Calculated properties

r²SCAN run on calcium lutetium germanide (Ca3Lu2Ge5) [Pnma] finished: G = 47 GPa, modulus of elasticity in tension = 113 GPa
r²SCAN run on magnesium molybdenum oxide (Mg2Mo3O8) [P63mc] finished: G = 84 GPa, modulus of elasticity in tension = 217 GPa